DFT results

formula & system & functional & remark & magnetic moment within the SiBr3's atomic spheres (at 39.58 fs) [μB] & magnetic moment within the SiBr3's atomic spheres (at 83.3 fs) [μB] & magnetic moment within the SiBr3's atomic spheres (at 146.89 fs) [μB] & magnetic moment within the SiBr3's atomic spheres (at 293.96 fs) [μB] & magnetic moment within the SiBr3's atomic spheres (at 484.74 fs) [μB] \\
\hline
initially bare Si(100), with buckled dimers (p(2×2)), then modified (added Br: 8.5 per nm²) & recoil ejection of SiBr3 from the surface, kick along the outward normal to the group SiBr3 as a whole, which has 1 Si-Si bond to the surface and whose Si lies 1.48 Å below the highest atom, 1.18 nm² cell at 0 K, one trajectory after a recoil of 2.623 eV & r²SCAN molecular dynamics & may be off, as the trajectory didn't conserve energy well & 0.00 & 0.00 & 0.00 & 0.52 & 0.54 \\